Calculated properties

phonons at Γ and the response to a field (r2SCAN) run on PdCuRbTe5 [P2_1/m, #11], temperature: 300, bands: hse06, carriers: electrons, doping: 19 finished: static relative permittivity supplied to AMSET = 14.4, ħω_po = 10 meV
phonons at Γ and the response to a field (r2SCAN+rVV10) run on Hg2Li2Te3 [Imm2, #44], temperature: 300, carriers: electrons, doping: 19 finished: static relative permittivity supplied to AMSET = 16.0, ħω_po = 15 meV
phonons at Γ and the response to a field (r2SCAN) run on CuSiPS [Pca2_1, #29], temperature: 300, bands: hse06, carriers: holes, doping: 19 finished: static relative permittivity supplied to AMSET = 11.2, ħω_po = 47 meV
phonons at Γ and the response to a field (r2SCAN) run on Zn5TeSe4 [I-4m2], temperature: 300, bands: hse06, carriers: holes, doping: 19 finished: static relative permittivity supplied to AMSET = 9.8, ħω_po = 30 meV
phonons at Γ and the response to a field (r2SCAN) run on WTaKN4 [I-4, #82], temperature: 300, bands: hse06, carriers: holes, doping: 19 finished: static relative permittivity supplied to AMSET = 12.7, ħω_po = 61 meV
phonons at Γ and the response to a field (r2SCAN) run on Cu3LiO2 [R-3m, #166], temperature: 300, bands: hse06, carriers: holes, doping: 19 finished: static relative permittivity supplied to AMSET = 14.6, ħω_po = 30 meV
phonons at Γ and the response to a field (r2SCAN) run on SrAlGeH [P3m1], temperature: 300, bands: hse06, carriers: holes, doping: 19 finished: static relative permittivity supplied to AMSET = 17.6, ħω_po = 30 meV
phonons at Γ and the response to a field (r2SCAN+rVV10) run on Bi2CsBr7 [P-1, #2] finished: static relative permittivity supplied to AMSET = 11.4, ħω_po = 17 meV
phonons at Γ and the response to a field (r2SCAN) run on GeP2 (germanium diphosphide) [Pnma, #62], temperature: 300, bands: hse06, carriers: holes, doping: 19 finished: static relative permittivity supplied to AMSET = 9.0, ħω_po = 36 meV
phonons at Γ and the response to a field (r2SCAN) run on antifluorite Li2S [Fm-3m] finished: static relative permittivity supplied to AMSET = 7.2, ħω_po = 58 meV
phonons at Γ and the response to a field (r2SCAN+rVV10) run on NaSbTe2 [R-3m, #166], temperature: 600, carriers: holes, doping: 19 finished: static relative permittivity supplied to AMSET = 66.3, ħω_po = 20 meV
phonons at Γ and the response to a field (r2SCAN) run on MgK6O4 [P6_3mc, #186] finished: static relative permittivity supplied to AMSET = 8.6, ħω_po = 44 meV
phonons at Γ and the response to a field (r2SCAN+rVV10) run on K3Au3P2 [R-3m], temperature: 600, carriers: holes, doping: 19 finished: static relative permittivity supplied to AMSET = 13.2, ħω_po = 16 meV
phonons at Γ and the response to a field (r2SCAN+rVV10) run on SnGeTe2 [R3m], temperature: 600, bands: hse06, carriers: holes, doping: 19 finished: static relative permittivity supplied to AMSET = 160.6, ħω_po = 17 meV
phonons at Γ and the response to a field (r2SCAN) run on Na3Sc7S12 [C2/m], temperature: 300, bands: hse06, carriers: holes, doping: 19 finished: static relative permittivity supplied to AMSET = 16.5, ħω_po = 44 meV
phonons at Γ and the response to a field (r2SCAN+rVV10) run on TaHS2 [P63/mmc], temperature: 300, bands: hse06, carriers: holes, doping: 19 finished: static relative permittivity supplied to AMSET = 9.5, ħω_po = 48 meV
phonons at Γ and the response to a field (r2SCAN) run on gamma-dimagnesium silicate, temperature: 300, bands: hse06, carriers: electrons, doping: 19 finished: static relative permittivity supplied to AMSET = 7.5, ħω_po = 88 meV
phonons at Γ and the response to a field (r2SCAN+rVV10) run on BiAlBr6 [R3], temperature: 300, bands: hse06, carriers: holes, doping: 19 finished: static relative permittivity supplied to AMSET = 9.7, ħω_po = 23 meV
phonons at Γ and the response to a field (r2SCAN) run on PdBe2S3 [P4_2/mmc, #131], temperature: 300, bands: hse06, carriers: holes, doping: 19 finished: static relative permittivity supplied to AMSET = 8.9, ħω_po = 52 meV
phonons at Γ and the response to a field (r2SCAN) run on ZnBe4S5 [I-4], temperature: 300, bands: hse06, carriers: holes, doping: 19 finished: static relative permittivity supplied to AMSET = 7.5, ħω_po = 62 meV
phonons at Γ and the response to a field (r2SCAN+rVV10) run on NbHS2 [P6_3/mmc, #194], temperature: 300, bands: hse06, carriers: holes, doping: 19 finished: static relative permittivity supplied to AMSET = 10.1, ħω_po = 51 meV
phonons at Γ and the response to a field (r2SCAN) run on BeO (beryllium monoxide) [Pnnm, #58], temperature: 300, bands: hse06, carriers: holes, doping: 19 finished: static relative permittivity supplied to AMSET = 6.9, ħω_po = 136 meV
phonons at Γ and the response to a field (r2SCAN) run on sulvanite-type copper tantalum selenide [P-43m, #215], temperature: 300, bands: hse06, carriers: electrons, doping: 19 finished: static relative permittivity supplied to AMSET = 6.8, ħω_po = 31 meV
phonons at Γ and the response to a field (r2SCAN+rVV10) run on AgAlTe2 [P-4m2], temperature: 300, carriers: holes, doping: 19 finished: static relative permittivity supplied to AMSET = 9.4, ħω_po = 31 meV